CH3CHOH on Ru(0001) with preadsorbed ethylbenzene (1.3 molecules/nm²), 1.59 nm² cell, PhEt: ethylbenzene by r2SCAN+rVV10//rev-vdW-DF2 (remark: the same calculation in rev-vdW-DF2 missed its lab check on clean surfaces) -> reaction energy to form it from the gases CH4, H2O and H2 1.48 eV
amorphous In-Ga-Zn oxide (In:Ga:Zn = 2:3:1), Zn atom (bonded to 5 O; 3.48 Å from the defect) at interstitial H (charge +1; as a hydroxyl; nearest metals Ga at 2.4 Å, Ga at 2.5 Å, Ga at 2.8 Å, Ga at 2.8 Å and In at 3.2 Å) by r2SCAN (remark: not checked against measurements; a learned potential made the glass; without the cell's charged background, about 0.2 eV higher per unit of positive charge; with the core hole its sign may differ) -> Zn 1s binding energy shift in the initial-state approximation, relative to the Zn mean in the pristine film 0.02 eV, initial-state chemical shift of the Zn 1s XPS binding energy from the same atom's defect-free value 0.12 eV
rutile tin(IV) oxide, N-vacancy pair (NO–VO), charge +1, atom: N with 3 Sn at 1.99 to 2.10 Å, part of the defect by r2SCAN -> ground-state Bader charge of N -1.50 e
amorphous In-Ga-Zn oxide (In:Ga:Zn = 2:1:3), O atom (bonded to 1 In, 1 Ga and 1 Zn; 2.83 Å from the defect) at interstitial H (charge +1; as a hydroxyl; nearest metals Zn at 2.5 Å, Zn at 2.5 Å, In at 2.7 Å, Zn at 2.7 Å and In at 3.0 Å) by r2SCAN (remark: such values missed their lab check; a learned potential made the glass; the sign means little, as η is near 1) -> ¹⁷O quadrupole coupling constant (C_Q) 4.84 MHz, ηQ 0.96
reaction SnHF2(g) + e⁻ → SnF2⁺(g) + H⁻(g) + e⁻ by CCSD(T)//ωB97X-D3(BJ) (remark: not checked against measurements) -> reaction threshold energy from thermochemistry at 0 K 11.21 eV
vacancy-compensated Sr-doped Hf0.5Zr0.5O2 (monoclinic, P21/c) with 9.38% Sr on cation sites and 4.69% vacancies on O sites, stress-free, Zr15Hf14Sr3O61 SQS supercell, one configuration by r2SCAN+rVV10 -> effective coordination number of strontium 6.3, average bond length of Sr 2.442 Å, effective coordination number of hafnium 6.4, average bond length of Hf 2.113 Å, effective coordination number of zirconium 6.4, average bond length of Zr 2.135 Å
hydroxylated monoclinic ZrO2(-111) with 4.5 bridging OH nm⁻², reaction O-H* + Hf(NMe2)4 → O-Hf(NMe2)3* + HNMe2 (Hf(NMe2)4 = tetrakis(dimethylamido)hafnium), simulation cell cross-section 1.33 nm² by ωB97M-V//r2SCAN+rVV10 (remark: not checked against measurements; the gaseous product is hardly bound there) -> reaction energy to the adsorbed products, relative to the separated reactants -3.48 eV
reaction AlH2(hfac)* → AlH(hfac)* + H* on Al-terminated θ-CuAl2(001), hfac: hexafluoroacetylacetonate by harmonic transition-state theory on r2SCAN+rVV10//rev-vdW-DF2 (remark: the same calculation in rev-vdW-DF2 missed its lab check on barriers) -> decadic logarithm of the forward rate coefficient in s⁻¹ at 200 °C 10.1, decadic logarithm of the forward rate coefficient in s⁻¹ at 300 °C 10.7, decadic logarithm of the forward rate coefficient in s⁻¹ at 400 °C 11.1, log10 of the reverse reaction rate per site in s⁻¹ at unit coverages and 300 °C 11.1, log10 of the probability of reaction per surface impingement from the gas at 300 °C 0.0